Calculated properties

According to PET-MAD-S 1.6 (machine-learned potential), monoclinic TaNbN<sub>2</sub> [C2] ((010)-plane biaxial strain: -0.5%) has a strain energy E<sub>s</sub> of 1.058 meV atom⁻¹ and an average in-plane normal stress (+ tensile, − compressive) of -2.892 GPa. At the PBE level, LaScBiAlO6 [R3] (-1.2% uniaxial strain along [1-100]) shows a strain energy E<sub>s</sub> of 1.179 meV atom⁻¹ and a σ (uniaxial, tension positive) of -2.204 GPa. At the PET-OMat-S (machine-learned potential) level, cubic perovskite cesium cadmium fluoride (+2% (001) biaxial strain, out-of-plane dimension fixed) shows a strain energy E<sub>s</sub> of 5.491 meV atom⁻¹ and an average in-plane normal stress (+ tensile, − compressive) of 2.182 GPa. At the PBE level, rhombohedral K<sub>4</sub>HgCS [R3m] ((0001)-plane biaxial strain: -2%) shows a strain energy E<sub>s</sub> of 3.843 meV atom⁻¹ and an average in-plane normal stress (+ tensile, − compressive) of -1.053 GPa. At the PBE level, wurtzite MgTe [P63mc] (+2% biaxial strain in the (0001) plane) shows a strain energy E<sub>s</sub> of 4.934 meV atom⁻¹ and an average in-plane normal stress (+ tensile, − compressive) of 1.144 GPa. According to SevenNet-0 (machine-learned potential), monoclinic RbKDy<sub>2</sub>S<sub>4</sub> [C2/m] ((001)-plane biaxial strain: -2%) has a strain energy E<sub>s</sub> of 6.373 meV atom⁻¹ and an average in-plane normal stress (+ tensile, − compressive) of -1.939 GPa. At the PET-MAD-S 1.6 (machine-learned potential) level, hexagonal Mg<sub>5</sub>Hg<sub>3</sub> [P6<sub>3</sub>/mcm] (shear strain of +4.5% between the [1-100] and [11-20] directions) shows a strain energy E<sub>s</sub> of 3.581 meV atom⁻¹ and a shear stress component of 1.143 GPa. According to rigid-ion Morse (force field), rhombohedral Al<sub>2</sub>O<sub>3</sub> [R-3] (shear strain of +1.5% between the [1-100] and [0001] directions) has a strain energy E<sub>s</sub> of 0.579 meV atom⁻¹ and a shear stress component of 1.432 GPa. According to PBE, tetragonal YInN<sub>2</sub> [P4/nmm] ((001)-plane biaxial strain: -0.75%) has a strain energy E<sub>s</sub> of 1.248 meV atom⁻¹ and an average in-plane normal stress (+ tensile, − compressive) of -1.979 GPa. At the MACE-MPA-0 (machine-learned potential) level, monoclinic Ge<sub>3</sub>Sb<sub>2</sub>Se<sub>3</sub>Te<sub>3</sub> [C2/m] (+2.4% biaxial strain parallel to (001), zero out-of-plane strain) shows a strain energy E<sub>s</sub> of 10.14 meV atom⁻¹ and an average in-plane normal stress (+ tensile, − compressive) of 2.280 GPa. At the PET-MAD-S 1.6 (machine-learned potential) level, monoclinic HfTiIr<sub>2</sub>Si<sub>4</sub> [Pm] (-3% [010] uniaxial strain, lateral dimensions fixed) shows a strain energy E<sub>s</sub> of 6.324 meV atom⁻¹ and a σ (uniaxial, tension positive) of -4.927 GPa. According to PBEsol, rhombohedral Ga<sub>3</sub>AlAs<sub>4</sub> [R3m] (uniaxial strain ∥ [1-100]: -1%) has a strain energy E<sub>s</sub> of 0.789 meV atom⁻¹ and a σ (uniaxial, tension positive) of -1.112 GPa. At the PET-MAD-S 1.6 (machine-learned potential) level, C16 Zr<sub>2</sub>Ni (uniaxial strain ∥ [100]: -4.5%) shows a strain energy E<sub>s</sub> of 5.632 meV atom⁻¹ and a σ (uniaxial, tension positive) of -2.668 GPa. According to PET-OMat-S (machine-learned potential), B2 AuMg (uniaxial strain ∥ [001]: +2.4%) has a strain energy E<sub>s</sub> of 1.532 meV atom⁻¹ and a σ (uniaxial, tension positive) of 1.118 GPa. According to PET-OMat-S (machine-learned potential), B2 TiCo (uniaxial strain ∥ [111]: -0.75%) has a strain energy E<sub>s</sub> of 0.427 meV atom⁻¹ and a σ (uniaxial, tension positive) of -1.357 GPa. According to MACE-MPA-0 (machine-learned potential), cubic perovskite CsMgF<sub>3</sub> (uniaxial strain ∥ [111]: +1.5%) has a strain energy E<sub>s</sub> of 1.149 meV atom⁻¹ and a σ (uniaxial, tension positive) of 1.599 GPa. At the PBEsol+D3(BJ) level, cubic Al<sub>3</sub>GaAs<sub>4</sub> [P-43m] ((111)-plane biaxial strain: +1.5%) (remark: doubtful: it includes the strain energy of another functional's geometry) shows a strain energy E<sub>s</sub> of 18.58 meV atom⁻¹. At the PET-MAD-S 1.6 (machine-learned potential) level, tetragonal Ti<sub>8</sub>N<sub>5</sub> [P-4m2] (+1.5% biaxial strain parallel to (100), zero out-of-plane strain) shows a strain energy E<sub>s</sub> of 7.613 meV atom⁻¹ and an average in-plane normal stress (+ tensile, − compressive) of 6.816 GPa. At the LDA level, 1T-SnSe2 [P-3m1] (-0.75% uniaxial strain along [1-100]) shows a strain energy E<sub>s</sub> of 0.426 meV atom⁻¹ and a σ (uniaxial, tension positive) of -0.700 GPa. At the SevenNet-0 (machine-learned potential) level, willemite-II Si3N4 [I-43d] (-0.5% biaxial strain in the (111) plane) shows a strain energy E<sub>s</sub> of 0.902 meV atom⁻¹ and an average in-plane normal stress (+ tensile, − compressive) of -3.000 GPa. According to MACE-MPA-0 (machine-learned potential), Ti5RuAlC3 [R3m] (+2% uniaxial strain along [0001]) has a strain energy E<sub>s</sub> of 4.020 meV atom⁻¹ and a σ (uniaxial, tension positive) of 5.209 GPa. At the WC level, La2CrO6 [I-42m] (-0.5% biaxial strain in the (001) plane) shows a strain energy E<sub>s</sub> of 0.306 meV atom⁻¹ and an average in-plane normal stress (+ tensile, − compressive) of -0.628 GPa. According to PET-OMat-S (machine-learned potential), cubic Si<sub>5</sub>C<sub>3</sub> [P-43m] ((001)-plane biaxial strain: -3%) has a strain energy E<sub>s</sub> of 23.09 meV atom⁻¹ and an average in-plane normal stress (+ tensile, − compressive) of -10.11 GPa. According to r2SCAN+rVV10, trigonal SnPtSe<sub>4</sub> [P-3m1] ((0001)-plane biaxial strain: +0.75%) has a strain energy E<sub>s</sub> of 1.271 meV atom⁻¹ and an average in-plane normal stress (+ tensile, − compressive) of 1.081 GPa.